Task: estimate the DFT (PBEsol) result for the (001) surface of Sc2BiO in P4/nmm (8.3 Å film).
Answer: work function 3.3 eV

Task: estimate the MACE-MPA-0 (machine-learned potential) result for the Ge_Al defect (site 3 of 5) in Al5InN4P2 in No. 8 (1 in 15).
Answer: substitution energy 2.1 eV

Q: What does r2SCAN meta-GGA give for As substituting for S (site 5 of 6) in WVS3Te in P3m1 (1 in 18) (remark: doubtful: it includes the strain energy of another functional's geometry)?
A: The substitution energy is 1.5 eV.

Q: What does SCAN+rVV10 give for the Bi_Se defect in Ag3TeSe3Br in No. 160 (1 in 12)?
A: The net spin moment of the cell is 0.997 μB and the largest spin moment on one atom is 0.318 μB.

Q: What does r2SCAN meta-GGA give for PtPdCo3Fe2 in No. 8?
A: The net magnetic moment is 1.7 μB per atom.

Task: estimate the HISS result for Sn4Au3AgSb4 in No. 215.
Answer: bulk modulus 69 GPa

Task: estimate the r²SCAN-L result for GeSi15 in No. 25.
Answer: calculated widest gap near the Fermi level 0.781 eV and calculated gap between filled and empty levels 0.781 eV

Q: What does MEAM (force field) give for Pd3Fe in No. 139?
A: The lowest optical phonon at the zone centre (negative if imaginary) is 127.4 cm⁻¹.